Simulation summary

According to DFT-r2SCAN, CaCu5In2 (#71) has a density of states at the Fermi level of 0.34 per eV per atom.

According to DFT-r2SCAN, Nb2BP (#194) has a density of states at the Fermi level of 0.27 per eV per atom.

At the DFT-r2SCAN level, Sc4CoRh3 (Pmmm) shows a density of states at the Fermi level of 0.29 per eV per atom.

According to DFT-r2SCAN, WAl3 (C2/m) has a density of states at the Fermi level of 0.038 per eV per atom.

At the DFT-r2SCAN level, Nb5Ga2Sn (#69) shows a density of states at the Fermi level of 0.67 per eV per atom.

According to DFT-r2SCAN, Ba6Au3F (#36) has a density of states at the Fermi level of 0.95 per eV per atom.

According to DFT-r2SCAN, HfFe3Ge2 (#194) has a density of states at the Fermi level of 0.56 per eV per atom.

According to DFT-r2SCAN, Ca2Cu4GeSi3 (#115) has a density of states at the Fermi level of 0.34 per eV per atom.

According to DFT-r2SCAN, HfPtAu (#129) has a density of states at the Fermi level of 0.29 per eV per atom.

At the DFT-r2SCAN level, Pt2Ag5Au5 (C2/m) shows a density of states at the Fermi level of 0.25 per eV per atom.

According to DFT-r2SCAN, Rh4PdZn5 (#123) has a density of states at the Fermi level of 0.36 per eV per atom.

According to DFT-r2SCAN, Ca3Ir2Zn3 (#63) has a density of states at the Fermi level of 0.34 per eV per atom.